SrMgSbF (space group P4/nmm) by r²SCAN with HSE06 band edges → p-type doping limit above the VBM -0.10 eV, n-type Fermi-level limit below the conduction band edge -0.12 eV
CaMg3(CO3)4 (space group R32) by r²SCAN with HSE06 band edges (remark: only lower bounds) → p-type doping limit above the VBM 0.58 eV, n-type Fermi-level limit below the conduction band edge 2.38 eV
K3AlP2 (space group P-1) by r²SCAN+rVV10 with HSE06 band edges (remark: only lower bounds) → p-type doping limit above the VBM 0.00 eV, n-type Fermi-level limit below the conduction band edge -0.07 eV
orthorhombic C1 Ca4 N4 (space group Pnma) by r²SCAN with HSE06 band edges (remark: only lower bounds) → p-type doping limit above the VBM 0.51 eV, n-type Fermi-level limit below the conduction band edge 0.05 eV
monoclinic Bi10 O24 Se3 (space group C2) by r²SCAN with HSE06 band edges → p-type doping limit above the VBM 1.59 eV
trigonal Mg1 O5 Zn4 (space group P3m1) by r²SCAN with HSE06 band edges (remark: only lower bounds) → p-type doping limit above the VBM 0.07 eV
monoclinic F2 Na1 O2 V1 (space group P21) by r²SCAN with HSE06 band edges → p-type doping limit above the VBM 2.51 eV
spodumene (LiAlSi2O6) by r²SCAN with HSE06 band edges (remark: only lower bounds) → p-type doping limit above the VBM 1.33 eV
ABW-type RbAlSiO4 by r²SCAN with HSE06 band edges (remark: only lower bounds) → p-type doping limit above the VBM 1.31 eV, n-type Fermi-level limit below the conduction band edge -0.01 eV
tetragonal F1 Na5 O16 Pr4 Si4 (space group I-4) by r²SCAN with HSE06 band edges (remark: only lower bounds) → p-type doping limit above the VBM 1.90 eV, n-type Fermi-level limit below the conduction band edge 1.05 eV
stannite Cu2CdSnSe4 (space group I-42m) by r²SCAN with HSE06 band edges → p-type doping limit above the VBM 0.18 eV, n-type Fermi-level limit below the conduction band edge -0.05 eV
Hf2(CN2)N2 (space group P-3m1) by r²SCAN with HSE06 band edges → p-type doping limit above the VBM 0.57 eV, n-type Fermi-level limit below the conduction band edge 0.41 eV
GaAlP2 (space group I-42d) by r²SCAN with HSE06 band edges → p-type doping limit above the VBM -0.29 eV, n-type Fermi-level limit below the conduction band edge -0.54 eV
monoclinic S5 Sc4 Se1 (space group C2/m) by r²SCAN with HSE06 band edges → p-type doping limit above the VBM 0.99 eV, n-type Fermi-level limit below the conduction band edge -1.09 eV
orthorhombic Ga2 Ge1 O5 (space group Cmcm) by r²SCAN with HSE06 band edges → p-type doping limit above the VBM 2.31 eV, n-type Fermi-level limit below the conduction band edge 0.68 eV
tetragonal Ag1 In5 Se8 (space group P-42m) by r²SCAN+rVV10 with HSE06 band edges → p-type doping limit above the VBM 0.48 eV, n-type Fermi-level limit below the conduction band edge -0.11 eV